Simulation summary

A surface Rh atom (bonded to 9 Rh, and to Cl and Si of the adsorbate; 0.1 Å above the adsorbate-free surface's top heavy atom; one of 2 alike) beside reacted Si2Cl6 (split into 2 × Cl2Si (on Rh) and 2 × Cl (on Rh)) on bare Rh(111) (coverage 1.01 per nm²) was studied in r²SCAN ΔSCF on r²SCAN+rVV10 geometries (remark: its lab check passed, but had no case like this; other products may be lower), where its core-level Rh 3d5/2 binding energy (from the Fermi level, calibrated to one measured line) equals 306.89 eV, its core-level Rh 3d5/2 binding-energy shift (relative to the substrate's own line) equals -0.33 eV, its initial-state part of the Rh 3d5/2 shift (relative to the substrate's own line) equals -0.39 eV and its final-state (screening) part of the Rh 3d5/2 shift (relative to the substrate's own line) equals 0.06 eV.